Simulation summary

* a-GaZnO (Ga:Zn = 2:1), Ga atom (bonded to 4 O; 3.94 Å from the defect) at interstitial H (charge -1; as a hydroxyl; nearest metals Ga at 2.5 Å, Zn at 2.5 Å, Zn at 2.5 Å, Zn at 2.6 Å and Ga at 2.7 Å): r2SCAN (remark: not checked against measurements; a learned potential made the glass; metals trap two of the electrons; includes a lasting rearrangement of the glass; without the cell's charged background, about 0.2 eV higher per unit of positive charge; with the core hole its sign may differ) initial-state Ga 1s core-level shift (CLS) from the mean Ga binding energy in the defect-free film -0.18 eV, Ga 1s binding energy shift in the initial-state approximation, relative to the same atom without the defect -0.08 eV
* amorphous In-Ga oxide (In:Ga = 1:2), Ga atom (bonded to 4 O; 3.44 Å from the defect) at an O vacancy holding one H (charge -1; as H on metal; the missing O was bonded to 2 In and 1 Ga; nearest metals In at 1.6 Å, Ga at 1.8 Å, In at 2.5 Å, Ga at 3.1 Å and Ga at 3.3 Å): r2SCAN (remark: not checked against measurements; a learned potential made the glass; metals trap two of the electrons, and in HSE06 such forms are almost never as stable as charge +1; without the cell's charged background, about 0.2 eV higher per unit of positive charge; with the core hole its sign may differ) initial-state Ga 1s core-level shift (CLS) from the mean Ga binding energy in the defect-free film -0.59 eV, Ga 1s binding energy shift in the initial-state approximation, relative to the same atom without the defect -0.14 eV
* a-InGaO (In:Ga = 1:5), Ga atom (neighbours O at 1.84, 1.92 and 2.02 Å; H at 1.58 Å; nearest metal Ga at 2.89 Å; 1.58 Å from the defect) at an O vacancy holding one H (charge -1; as H on metal; the missing O was bonded to 3 Ga; nearest metals Ga at 2.0 Å, Ga at 2.2 Å, Ga at 2.2 Å, Ga at 3.4 Å and In at 3.5 Å): r2SCAN (remark: not checked against measurements; a learned potential made the glass; it may ionize in a larger cell; metals trap two of the electrons, and in HSE06 such forms are almost never as stable as charge +1; without the cell's charged background, about 0.2 eV higher per unit of positive charge; with the core hole its sign may differ) initial-state Ga 1s core-level shift (CLS) from the mean Ga binding energy in the defect-free film 0.21 eV, Ga 1s binding energy shift in the initial-state approximation, relative to the same atom without the defect -0.10 eV
* non-crystalline In–Ga–Zn oxide with [In]:[Ga]:[Zn] = 1:2:1, Ga atom (bonded to 4 O; 3.70 Å from the defect) at an O vacancy holding one H (charge -1; as H on metal; the missing O was bonded to 1 In, 1 Ga and 1 Zn; nearest metals In at 1.6 Å, Zn at 1.9 Å, Ga at 2.1 Å, Ga at 3.1 Å and Ga at 3.3 Å): r2SCAN (remark: not checked against measurements; a learned potential made the glass; it may ionize in a larger cell; metals trap two of the electrons, and in HSE06 such forms are almost never as stable as charge +1; includes a lasting rearrangement of the glass; without the cell's charged background, about 0.2 eV higher per unit of positive charge; with the core hole its sign may differ) initial-state Ga 1s core-level shift (CLS) from the mean Ga binding energy in the defect-free film 0.10 eV, Ga 1s binding energy shift in the initial-state approximation, relative to the same atom without the defect 0.00 eV
* a-GaZnO (Ga:Zn = 1:1), Ga atom (neighbours O at 1.88, 1.88, 1.89 and 1.95 Å; nearest metal Zn at 3.02 Å; 2.27 Å from the defect) at an O vacancy (charge +2; the missing O was bonded to 1 Ga and 2 Zn; nearest metals Ga at 2.3 Å, Zn at 2.4 Å, Zn at 2.9 Å, Ga at 2.9 Å and Ga at 3.1 Å): r2SCAN (remark: not checked against measurements; a learned potential made the glass; without the cell's charged background, about 0.2 eV higher per unit of positive charge; with the core hole its sign may differ) initial-state Ga 1s core-level shift (CLS) from the mean Ga binding energy in the defect-free film 1.18 eV, Ga 1s binding energy shift in the initial-state approximation, relative to the same atom without the defect 1.33 eV
* am-Ga2O3, Ga atom (bonded to 5 O; 3.24 Å from the defect) at interstitial H (charge -1; as H on metal; nearest metals Ga at 1.5 Å, Ga at 2.5 Å, Ga at 2.8 Å, Ga at 3.0 Å and Ga at 3.2 Å): r2SCAN (remark: not checked against measurements; a learned potential made the glass; usually not the lowest form at this charge; includes a lasting rearrangement of the glass; without the cell's charged background, about 0.2 eV higher per unit of positive charge; with the core hole its sign may differ) initial-state Ga 1s core-level shift (CLS) from the mean Ga binding energy in the defect-free film 0.16 eV, Ga 1s binding energy shift in the initial-state approximation, relative to the same atom without the defect -0.26 eV
* a-GaZnO (Ga:Zn = 5:1), Ga atom (bonded to 5 O; 2.71 Å from the defect) at interstitial H (charge -1; as a hydroxyl; nearest metals Ga at 2.4 Å, Ga at 2.6 Å, Zn at 2.6 Å, Ga at 2.7 Å and Zn at 2.9 Å): r2SCAN (remark: not checked against measurements; a learned potential made the glass; metals trap two of the electrons; includes a lasting rearrangement of the glass; without the cell's charged background, about 0.2 eV higher per unit of positive charge; with the core hole its sign may differ) initial-state Ga 1s core-level shift (CLS) from the mean Ga binding energy in the defect-free film 0.17 eV, Ga 1s binding energy shift in the initial-state approximation, relative to the same atom without the defect 0.29 eV
* a-GaZnO (Ga:Zn = 1:2), Ga atom (neighbours O at 1.80, 1.84 and 1.85 Å; H at 1.68 Å; nearest metal Zn at 2.93 Å; 1.68 Å from the defect) at an O vacancy holding one H (charge +1; as H on metal; the missing O was bonded to 1 Ga and 2 Zn; nearest metals Ga at 1.8 Å, Zn at 1.9 Å, Zn at 2.6 Å, Zn at 3.4 Å and Ga at 3.4 Å): r2SCAN (remark: not checked against measurements; a learned potential made the glass; without the cell's charged background, about 0.2 eV higher per unit of positive charge; with the core hole its sign may differ) initial-state Ga 1s core-level shift (CLS) from the mean Ga binding energy in the defect-free film 0.30 eV, Ga 1s binding energy shift in the initial-state approximation, relative to the same atom without the defect 0.77 eV